crystal & symmetry & case & theory & remark & result \\
\hline
Cs2PtF4Cl2 & I4/mmm & -2% uniaxial strain along [001] & r2SCAN+SOC & - & strain energy E$_{s}$ 0.587 meV per atom; σ (uniaxial, tension positive) -0.427 GPa \\
MgHg$_{3}$SeTe$_{3}$ & R3m & under biaxial strain of +0.8% in the (0001) plane & SOGGA & - & strain energy E$_{s}$ 0.917 meV per atom; mean in-plane normal stress in the tension-positive convention 0.565 GPa \\
MgIn$_{2}$Se$_{4}$ & I$\bar{4}$2m & under biaxial strain of -0.8% in the (110) plane & WC & - & strain energy E$_{s}$ 0.809 meV per atom; mean in-plane normal stress in the tension-positive convention -0.587 GPa \\
W$_{2}$NiAl$_{3}$ & R$\bar{3}$m & [0001] axis strained by -4.5%, remaining dimensions unchanged & EAM (force field) & doubtful: it relaxed to a cell whose proportions differ from the given one's by over 8% & strain energy E$_{s}$ 27.70 meV per atom; σ (uniaxial, tension positive) -13.38 GPa \\
Au$_{3}$Cu & I4/mmm & under biaxial strain of +2.4% in the (100) plane & EAM (force field) & - & strain energy E$_{s}$ 2.195 meV per atom; mean in-plane normal stress in the tension-positive convention 0.929 GPa \\
MgZnO2 & P3m1 & +2% biaxial strain in the (0001) plane, other dimensions held & DFT (LDA) & - & strain energy E$_{s}$ 9.383 meV per atom; mean in-plane normal stress in the tension-positive convention 6.256 GPa \\
TeAsCl & P63mc & +1.2% uniaxial strain along [1-100] & r2SCAN+D3(BJ) & - & strain energy E$_{s}$ 0.806 meV per atom; σ (uniaxial, tension positive) 0.801 GPa \\
Al$_{3}$PAs$_{2}$ & Imm2 & under biaxial strain of +1.5% in the (001) plane & DFT-r2SCAN & - & strain energy E$_{s}$ 3.792 meV per atom; mean in-plane normal stress in the tension-positive convention 1.813 GPa \\
Y$_{3}$Sc$_{2}$InN$_{6}$ & C2/m & uniaxially strained by +1.2% along [010] & DFT-PBEsol & - & strain energy E$_{s}$ 1.626 meV per atom; σ (uniaxial, tension positive) 3.264 GPa \\
Al$_{2}$PSb & R3m & under biaxial strain of -4.5% in the (10$\bar{1}$0) plane, other dimensions fixed & DFT-r2SCAN & - & strain energy E$_{s}$ 58.30 meV per atom; mean in-plane normal stress in the tension-positive convention -9.156 GPa \\
2H-barium nickel trioxide & - & +2% biaxial strain in the (0001) plane & rev-vdW-DF2 & - & strain energy E$_{s}$ 6.365 meV per atom; mean in-plane normal stress in the tension-positive convention 3.898 GPa \\
SrSc$_{2}$O$_{4}$ & Ama2 & under biaxial strain of +1% in the (010) plane, other dimensions fixed & r2SCAN+SOC & - & strain energy E$_{s}$ 1.353 meV per atom; mean in-plane normal stress in the tension-positive convention 1.253 GPa \\